Calculated properties

r2SCAN run on Ni4RuZn5 in No. 47 finished: avg. Bader charge (Ni) = -0.22 e, avg. Bader charge (Ru) = -0.33 e, avg. Bader charge (Zn) = 0.24 e
r2SCAN run on Cr2MnV3 in No. 123 finished: average Bader volume per V atom = 11.4 Å3, average Bader volume per Cr atom = 13.9 Å3, average Bader volume per Mn atom = 14.6 Å3
r2SCAN run on LiCd3PS6 in Cc finished: electric field gradient Vzz at Li = 0.124 ×10²¹ V/m², EFG asymmetry parameter η at the Li site = 0.49, absolute value of the nuclear quadrupole coupling constant of lithium = 0.120 MHz, maximum lithium nuclear quadrupole resonance (NQR) frequency = 0.062 MHz, electric field gradient Vzz at P = 0.78 ×10²¹ V/m², EFG asymmetry parameter η at the P site = 0.82
r2SCAN+rVV10 run on Mn2V3Te8 in C2/m finished: (ρλ)_max (worst transport axis) = 66.4 ×10⁻¹⁶ Ω m², current spin polarization = 5 %
r2SCAN+U run on FeMgO3 in No. 148 finished: electric field gradient Vzz at Mg = 0.70 ×10²¹ V/m², EFG asymmetry parameter η at the Mg site = 0.00, absolute value of the nuclear quadrupole coupling constant of magnesium = 3.37 MHz, maximum magnesium nuclear quadrupole resonance (NQR) frequency = 1.01 MHz, electric field gradient Vzz at Fe = 3.14 ×10²¹ V/m², EFG asymmetry parameter η at the Fe site = 0.00
r2SCAN+rVV10 run on AgBa2Te in No. 63 finished: total DOS at the Fermi energy calculated with SOC = 0.72 per eV per atom
r2SCAN run on Ir3RhSc4 in No. 139 finished: hyperbolic window width = 0.00 eV, average imaginary part of the interband relative permittivity (800–2500 nm) = 59
r2SCAN run on Li6Mg3Zn in P21/m finished: (ρλ)_max (worst transport axis) = 15.3 ×10⁻¹⁶ Ω m²